Computed values

ferroelectric orthorhombic hafnium oxide, Ti replacing Hf (Ti_Hf), charge -2, spin 1, about C1 symmetry, nucleus: Ti with 7 O at 2.15 to 2.40 Å, part of the defect and with the most spin
functional: PBEsol on HSE06 geometries
remark: transition-metal guests' couplings missed their lab check; much of the isotropic part may be the PAW potential's error; the electron may be partly the host's own; the orbital term is left out, and may be large
isotropic hyperfine parameter a for ⁴⁷Ti: 29.7 MHz

a shorted capacitor of polar (Pca21) Hf0.5Zr0.5O2 (111) between Pt(111) electrodes, 6 cation planes thick, ordered alloy, fcc Pt strained to fit the film, abrupt single-domain model, polarization counted from cubic fluorite, with Y in place of all the outermost cations and 1/2 O removed for each outermost cation at its top interface, polarized away from the top interface, planes counted from the interface that the polarization points away from
functional: r2SCAN+rVV10
remark: not checked against measurements
average cation Bader charge in cation layer 1: 2.16 e
average cation Bader charge in cation layer 2: 2.67 e
average cation Bader charge in cation layer 3: 2.67 e
average cation Bader charge in cation layer 4: 2.67 e
average cation Bader charge in cation layer 5: 2.67 e
average cation Bader charge in cation layer 6: 2.58 e

bare Mo(110), one impact of a neutral 50 eV Ar atom, incident along the normal, on a line that passes 1.56 Å from Mo at the top and 1.68 Å from Mo at the top, slab at 0 K, depths below the host's highest atom, negative above it
functional: r2SCAN molecular dynamics
remark: one trajectory, not a mean
kinetic energy of the impinging particle at a simulation time of 27.9 fs: 23.60 eV
kinetic energy of the impinging particle at a simulation time of 34.2 fs: 17.12 eV
kinetic energy of the impinging particle at a simulation time of 38.5 fs: 2.17 eV
kinetic energy of the impinging particle at a simulation time of 48.8 fs: 4.67 eV
kinetic energy of the impinging particle at a simulation time of 75.6 fs: 5.63 eV
kinetic energy of the impinging particle at a simulation time of 111.1 fs: 6.60 eV

SiHCl₃ on Si-terminated NbSi₂(10-12) with 13.7 preadsorbed Si atoms per nm², slab area 1.53 × 10⁻¹⁴ cm² per cell
functional: RPBE//rev-vdW-DF2
remark: the same calculation in rev-vdW-DF2 missed its lab check on clean surfaces; the layer has a lower arrangement that the search missed
adsorbate binding energy (negative = attractive): 0.34 eV

unpassivated (010) face of β-Ga₂O₃, ordered monolayer of the phosphonic acid C4H11O3P (R-PO(OH)2 → RPO3H* + H*, R = butyl, H* on a surface anion)
functional: optB88-vdW on rev-vdW-DF2 geometries
remark: this kind of calculation missed its lab check; at one density or more, protons moved, so the layer isn't quite the equation's product; at one density or more, includes a rearrangement of the surface
packing density with the lowest energy per molecule among 1.46, 2.91 and 4.37: 1.46 molecules/nm²

bare Cu(111) surface, O atom (bonded to C and Hf, and to Cu of the surface; one of 2 alike) of intact adsorbed Hf(OtBu)4, coverage = 0.67/nm2
functional: r2SCAN on r2SCAN+rVV10 geometries
initial-state Bader charge of O (no core hole): -1.21 e
Bader charge on O in the core-hole state, including the charge of the hole: -0.74 e
gain in QTAIM electron population of the adsorbate due to the core hole (exaggerates the charge transfer): 0.48

gaseous CoCl(CO)3, name: tricarbonylchlorocobalt
functional: G0W0@ωB97X-D3(BJ)//ωB97X-D3(BJ)
remark: not checked against measurements; a ground state's spin is unsure
binding energy of occupied level 13 counted down from the HOMO, degenerate levels counted once: 20.0 eV
binding energy of occupied level 14 counted down from the HOMO, degenerate levels counted once: 20.3 eV
binding energy of occupied level 15 counted down from the HOMO, degenerate levels counted once: 23.2 eV
binding energy of occupied level 16 counted down from the HOMO, degenerate levels counted once: 36.2 eV

gaseous GeCl4, name: germanium tetrachloride
functional: binary-encounter-Bethe (BEB) theory on G0W0 levels//ωB97X-D3(BJ)
remark: not checked against measurements
Maxwellian-averaged ionization rate coefficient at an electron temperature of 2 eV: 2.1e-16 m³/s
Maxwellian-averaged ionization rate coefficient at an electron temperature of 3 eV: 2.3e-15 m³/s
Maxwellian-averaged ionization rate coefficient at an electron temperature of 5 eV: 1.9e-14 m³/s
Maxwellian-averaged ionization rate coefficient at an electron temperature of 10 eV: 1.1e-13 m³/s

HNMe2 adsorbed on bare monoclinic ZrO2(001), coverage 0.93 per nm², intact
functional: RPBE-D3//r2SCAN+rVV10
remark: the surface is metastable, as it has a lower form
electronic adsorption energy ΔE_ads, exothermic negative: -1.33 eV

In-Ga-Zn oxide (amorphous, 1:3:2 metal atomic ratio), Ga atom (bonded to 4 O; 3.87 Å from the defect) at interstitial H (charge +1; as a hydroxyl; nearest metals Zn at 2.3 Å, Ga at 2.3 Å, Zn at 2.8 Å, Ga at 2.9 Å and Ga at 3.0 Å)
functional: r2SCAN meta-GGA
remark: such values missed their lab check; a learned potential made the glass; includes a lasting rearrangement of the glass
⁷¹Ga quadrupolar coupling constant C_Q: -18.7 MHz
electric-field-gradient (EFG) asymmetry η: 0.33

bare InAs(110), band of the symmetric N-C stretch of CH3 bonded to N (one mode per cell) at the reacting site after the step SiMe3(NMe2) → SiMe3* + NMe2*, 1.6 nm² cell
functional: r2SCAN+rVV10
remark: not checked against measurements; the product may have lower forms
out-of-plane IR intensity per cell: 15 km/mol

ordered In₀.₅Ga₀.₅As, primary Ga recoil, CuAu-ordered zinc blende, PKA bonded to 4 As, 144-atom supercell, 0 K, recoil ≈3° off [-1-1-1], 68° from the nearest bond direction, impact parameter 2.2 Å to the In atom 3.5 Å ahead, single trajectory at E_PKA = 7.57 eV
functional: r2SCAN molecular dynamics
recoil atom kinetic energy after 58 fs: 3.02 eV
recoil atom kinetic energy after 91.42 fs: 1.09 eV
recoil atom kinetic energy after 135.01 fs: 0.31 eV
recoil atom kinetic energy after 195.01 fs: 0.13 eV
recoil atom kinetic energy after 292.51 fs: 0.04 eV
recoil atom kinetic energy after 435.01 fs: 0.00 eV

the reaction CH3C* → CH2C* + H* on Al/Cu-terminated θ-CuAl2(101)
functional: rev-vdW-DF2
remark: this method missed its lab check
activation energy (Ea) relative to the adsorbed reactant state: 1.03 eV

MgZnSe2 (space group P-4m2), interstitial Mn, an ordered alloy
functional: r2SCAN+rVV10
manganese Bader net charge at a total defect charge of +2: 1.07 e
manganese Bader net charge at a total defect charge of +1: 0.85 e
manganese Bader net charge at a total defect charge of 0: 0.65 e

aqueous species Te(C₄H₂O₆)(OH)₄²⁻, octahedral, singlet, ligand bound by 2 alcohol O; ligand, in any protonation state: L-tartrate
functional: ωB97M-V/SMD//B3LYP-D4 with no outer waters
orbital energy of the HOMO: -9.317 eV
E_LUMO (possibly a diffuse state): -0.216 eV
solvation energy from a continuum solvent model: -771.7 kJ/mol
total dipole moment (COM origin): 15.45 D

amorphous In-Ga-O with In:Ga = 1:2, Ga atom (bonded to 4 O at 1.82 to 1.86 Å), defect-free, melt-quenched sample 6
functional: HSE06 on r2SCAN geometries
remark: such values missed their lab check; a learned potential made the glass
⁷¹Ga quadrupolar coupling constant C_Q: -10.2 MHz

amorphous In-Ga-Zn oxide (In:Ga:Zn = 4:1:1), O atom (bonded to 3 In; 3.54 Å from the defect) at interstitial H (charge +1; as a hydroxyl; nearest metals In at 2.5 Å, Zn at 2.5 Å, In at 2.6 Å, In at 2.8 Å and In at 3.0 Å)
functional: r2SCAN meta-GGA
remark: such values missed their lab check; a learned potential made the glass
¹⁷O C_Q: 5.60 MHz
electric-field-gradient (EFG) asymmetry η: 0.21

bare Ru(0001), band of the torsion of CH3 bonded to N (6 modes per cell) at the reacting site after the step Ti(NMe2)4 → Ti(NMe2)3* + NMe2*, 1.0 nm² cell
functional: r2SCAN+rVV10
remark: such values missed their lab check in r2SCAN+rVV10; the product may have lower forms
intensity-weighted band center in the harmonic approximation: 323 1/cm
harmonic vibrational frequency upon H-to-D isotopic substitution: 285 1/cm

α-cristobalite SiO2(101) with 4.9 single silanols per nm², band of the O-H stretch of weakly hydrogen-bonded OH bonded to Si (one mode per cell) at the reacting site after the step Zn-O-H* + Hf(NMe2)4 → Zn-O-Hf(NMe2)3* + HNMe2 (earlier: ZnMe2 binds at O-H and loses Me as CH4, then H2O replaces the grafted group's Me with OH, releasing CH4), 1.6 nm² cell
functional: DFT (PBEsol)
remark: not checked against measurements; the product may have lower forms; rough, from few k-points
integrated IR absorption intensity per cell, summed over both in-plane polarisations: 830 km/mol

B1 magnesium oxide, Zr replacing Mg (Zr_Mg), 1 × 10²⁰ cm⁻³ defects in the +1 charge state, 1 unpaired electron each, excluding scattering by free carriers
functional: PBEsol (partly with r2SCAN force constants) + T-matrix and Boltzmann transport
remark: the same calculation in r2SCAN missed its lab check on dopants that give free carriers; the defect's scattering is probably a little low; leaves out scattering by the defect's spin or reorientation; sensitive to a small gap between the defect's levels
phonon thermal conductivity at room temperature with mean free paths limited to 20 nm by boundary scattering: 16.0 W m-1 K-1
phonon thermal conductivity at room temperature with mean free paths limited to 100 nm by boundary scattering: 23.8 W m-1 K-1
phonon thermal conductivity at room temperature with mean free paths limited to 1000 nm by boundary scattering: 31.0 W m-1 K-1

an O vacancy near the interface of amorphous La2O3 on amorphous HfO2, 0.4 Å into the amorphous HfO2 from interface 2, at a site bonded to 3 Hf + 1 La
functional: HSE06 hybrid DFT
remark: one site in one model; the glass itself may hold the carrier; this method missed its lab check
vertical trap level ET − EV(a-La₂O₃) for charge 0 → -1: 4.89 eV
E_relax after vertical transition (0 → -1): 0.74 eV
vertical trap level ET − EV(a-La₂O₃) for charge -1 → 0: 3.23 eV
E_relax after vertical transition (-1 → 0): 0.93 eV
1D configuration coordinate offset ΔQ, charge states 0/-1: 3.9 amu^½ Å

(Ga, Cl) co-doped rutile TiO₂ with 1 Ga replacing Ti and 1 Cl replacing O in 16 formula units, stress-free monoclinic cell (Cm), most stable ordering examined, axes of the rutile prototype with a ≤ b, constant-strain values for one domain at 0 K
functional: r2SCAN+rVV10 with PBEsol's Born charges and ε∞
remark: this method missed its lab check; the rutile cell can't hold a distortion that may lower it; the cell is polar, so this may be a frozen ferroelectric's response; undoped rutile TiO2 comes out much too soft
dielectric constant along c between fields of ±1 MV/cm: 207
field-induced polarisation along c at 1 MV/cm, stiffer sense: 17.18 μC/cm2
capacitive energy density on charging to 1 MV/cm along +c or −c, whichever is dielectrically stiffer: 8.04 J/cm³
polarization change ΔP from 0 to 1 MV/cm along the softer of the ±c directions: 19.27 μC/cm2
c-axis energy storage density (ESD) at 1 MV/cm for the softer polarity: 9.16 J/cm³

HF-induced splitting of GeH(SiH₃)₂-OH (SiGe model cluster) at its Ge–O bond with H₃O⁺ as co-reactant under aqueous conditions, 3 additional explicit water molecules, 1 M preassociated etchant, associative pathway
functional: r2SCAN-D4/SMD//B3LYP-D4
remark: this method missed its lab check; rough, as its top isn't a saddle
effective activation Gibbs energy at 25 °C (maximum rise above the lowest preceding minimum, reactants included): 19.4 kJ/mol
base-10 logarithm of the per-bond Eyring rate in s⁻¹ at 25 °C and a pre-associated etchant concentration of 1 mol L⁻¹: 9.4

α-gallium nitride, Be–In defect pair (Be_Ga–In_Ga), charge 0, spin 1/2, about C1 symmetry, nucleus: In with 4 N at 2.10 to 2.12 Å, part of the defect, 3.82 Å from the atom with the most spin
functional: DD-PBE0 on HSE06 geometries
remark: the sign means little, as η is near 1
CQ(¹¹⁵In): -62.0 MHz